DFT results

Ga5P2As2Sb in I-4m2, no. 119, under biaxial strain of +3.6% in the (001) plane
functional: PET-OMAD-S (machine-learned potential)
energy relative to the unstrained structure: 16.91 meV atom⁻¹
mean in-plane normal stress in the tension-positive convention: 3.129 GPa

Nb4CN3 in Amm2, no. 38, P-6m2-ordered
functional: DFT-PBEsol
electronic DOS in a window of about ±0.4 eV centered on the Fermi energy: 0.339 states/eV per atom

PtNi2GeSi2 in Pmm2, no. 25
functional: PET-OMat-S (machine-learned potential)
bulk modulus B: 155 GPa

CaCdF4 in R-3m, no. 166
functional: GLLB-SC
remark: doubtful
direction-averaged hole mass m_h (harmonic mean): 3.200 m₀